DFT results

Compound	Case	Theory	Remark	log₁₀ of the net reaction rate per surface site (s⁻¹) at 150 °C, side reactions ignored	log₁₀ of the net reaction rate per surface site (s⁻¹) at 250 °C, side reactions ignored	log₁₀ of the net reaction rate per surface site (s⁻¹) at 350 °C, side reactions ignored	log₁₀ of the net reaction rate per surface site (s⁻¹) at 450 °C, side reactions ignored
amorphous HfO2 with 6.7 OH per nm², carrying the product of Mo(cht)(CO)3 → Mo(cht)(CO)2* + CO	reaction Mo(cht)(CO)2* + H2 → Mo(cht)(CO)(H2)* + CO (with further changes of bonds), 1.19 nm² cell, gas at 10 Pa	transition-state theory on ωB97M-V//r2SCAN+rVV10	not checked against measurements; a higher saddle may lie on the way; a lower path may exist; one patch of a glass that a learned potential made; other bonds change too; the precursor's own reaction is doubtful; the reference surface relaxed to a lower form; the surface rearranged as it relaxed; with estimated vibrations	-23.9	-18.8	-15.2	-12.7